Calculated properties

Task: estimate the B3LYP-D4/C-PCM with no outer waters result for [Mn(C2H8N2)2(H2O)2]²⁺(aq) (octahedral, sextet, ligand bound by 4 amine N; ligand, in any protonation state: ethylenediamine).
Answer: shortest Mn–amine N bond distance 2.265 Å, d_max(Mn–N_amine) 2.276 Å, minimum Mn–O(H2O) bond distance 2.281 Å and maximum Mn–O(water) bond length 2.286 Å